We ran harmonic transition-state theory on optB88-vdW//rev-vdW-DF2 on SiOH* dissociation to OH* + Si* at the (10-11) surface of ruthenium (remark: the same calculation in rev-vdW-DF2 missed its lab check on barriers) and found that its lg(k$_{fwd}$/s⁻¹) at 200 °C is -1.5, its lg(k$_{fwd}$/s⁻¹) at 300 °C is 0.8, its lg(k$_{fwd}$/s⁻¹) at 400 °C is 2.5 and its log10 of the site-normalized backward rate constant in s⁻¹ at unit coverages, 300 °C is 5.9.
We ran harmonic transition-state theory on r2SCAN+rVV10//rev-vdW-DF2 on the reaction Mo((CH3)3CN)2(N(CH3)2)2* → Mo((CH3)3CN)(N(CH3)2)2* + (CH3)3CN* on Mo(110) precovered with 9.1 O per nm² (1.75 nm² cell) (remark: the same calculation in rev-vdW-DF2 missed its lab check on clean surfaces' barriers; the layer rearranges into a higher form than its reference, and a lower one may exist) and found that its lg(k$_{fwd}$/s⁻¹) at 200 °C is 9.3, its lg(k$_{fwd}$/s⁻¹) at 300 °C is 10.0 and its lg(k$_{fwd}$/s⁻¹) at 400 °C is 10.5.